compound	space group	system	functional	remark	result
freestanding Hf₀.₅Zr₀.₅O₂ membrane with (100) faces and 8 cation layers, derived from the tetragonal P42/nmc polymorph	-	Miller indices referred to a 3.6 × 3.6 × 5.2 Å cell, alternating Hf and Zr planes, 2×1 supercell, clean surfaces	r2SCAN+rVV10	not checked against measurements	parent-crystal ΔE vs. bulk monoclinic (P21/c) 94.5 meV per cation
gaseous WF5⁻	-	triplet, anion of: tungsten pentafluoride	r2SCAN-D4//ωB97X-D3(BJ)	the singlet is spin-contaminated, so the true gap is probably about twice this	singlet–triplet electronic energy gap (E_S − E_T) 0.16 eV
Cu₂O(100) with bridging OH at an areal density of 5.6/nm², standing in for copper's native oxide	-	inhibitor layer of butylphosphonic acid (bound by BuPO3H2 + OH* → PC4H10O3* + H2O), A = 1.43 nm² per cell	rev-vdW-DF2//r2SCAN+rVV10	r2SCAN+rVV10 missed its lab check on layers' densities and losses	reaction energy per additional molecule on increasing the coverage from 0 to 0.7 nm⁻² -0.78 eV; reaction energy per additional molecule on increasing the coverage from 0.7 to 1.4 nm⁻² -1.36 eV; reaction energy per additional molecule on increasing the coverage from 1.4 to 2.1 nm⁻² -0.97 eV; reaction energy per additional molecule on increasing the coverage from 2.1 to 2.8 nm⁻² -1.30 eV; reaction energy per additional molecule on increasing the coverage from 2.8 to 3.5 nm⁻² -1.23 eV; reaction energy per additional molecule on increasing the coverage from 3.5 to 4.2 nm⁻² -1.22 eV
gas-phase reaction La(tBu)3 → La(tBu)2 + tBu	-	-	a collision-limit estimate on ωB97M-V//PBE0-D3(BJ)	not checked against measurements	log10 of the upper-bound first-order rate constant (s⁻¹) in the high-pressure limit at 200 °C -6.6; log10 of the upper-bound first-order rate constant (s⁻¹) in the high-pressure limit at 300 °C -1.9; log10 of the upper-bound first-order rate constant (s⁻¹) in the high-pressure limit at 400 °C 1.3
gas-phase reaction Ru(C2H5)Cp(CO)2 + cyclo[NHSiH2NHSiH2] → Ru(NHSiH2NHSiH2CH2CH3)Cp(CO)2	-	second reactant: a molecular model of a silazane ring of two Si; surface modeled: silicon nitride	transition-state theory with Eckart tunneling on PW6B95-D3(BJ)//ωB97X-D3(BJ)	not checked against measurements; a structure keeps a stray imaginary mode	common logarithm of the high-pressure limiting rate coefficient in cm³ molecule⁻¹ s⁻¹ at 100 °C -44.5; common logarithm of the high-pressure limiting rate coefficient in cm³ molecule⁻¹ s⁻¹ at 200 °C -38.4; common logarithm of the high-pressure limiting rate coefficient in cm³ molecule⁻¹ s⁻¹ at 300 °C -34.5; common logarithm of the high-pressure limiting rate coefficient in cm³ molecule⁻¹ s⁻¹ at 400 °C -31.7
H-passivated Si(001)-(2×1) with nonrebonded SB step edges	-	reaction SiHCl3(g) + H* → SiHCl2* + HCl(g) (exchange with a surface group; the two bonds swap partners) at a surface Si atom at a step's edge, A = 4.73 nm² per surface cell	transition-state theory on rev-vdW-DF2//r2SCAN+rVV10	not checked against measurements	log10 of the rate coefficient in s⁻¹ for crossing the barrier out of the adsorbed state at 800 °C 2.3
GaInO₄Zn	P2/m	Zn(Ga)-Zn(Ga) pair, Ga and Zn ordered in rows, charge +1, spin 3/2, about Cs symmetry, nucleus: In with 6 O at 2.16 to 2.23 Å, 3.14 Å from the atom with the most spin	PBEsol on HSE06 geometries	a mean over unlike nuclei or directions	indium-115 quadrupole coupling constant eQV_zz/h 183 MHz; net spin within the atom's Voronoi cell -0.002 electrons
N-for-O substitution in amorphous In-Ga oxide with 1 In to every 1 Ga	-	charge -1, as a nitride ion, with N bonded to Ga at 1.95 Å, Ga at 1.99 Å, In at 2.14 Å, In at 2.28 Å	DFT-r2SCAN	a learned potential made the glass	highest harmonic vibrational frequency of the defect atoms (host fixed) 612 cm⁻¹; Bader partial charge on that nitrogen -1.57 e